amorphous InGaZnO4 (cooled at 270 K/ps), O atom (bonded to 1 In and 3 Zn; 3.90 Å from the defect) at an O vacancy holding one H (charge -1; as H on metal; the missing O was bonded to 2 In and 2 Zn; nearest metals Zn at 1.8 Å, In at 2.1 Å, Zn at 2.1 Å, In at 2.4 Å and Ga at 3.3 Å); LAK on r²SCAN geometries (remark: such values missed their lab check; a learned potential made the glass; it may ionize in a larger cell; metals trap two of the electrons, and in HSE06 such forms are almost never as stable as charge +1); ¹⁷O quadrupolar coupling constant C_Q 1.20 MHz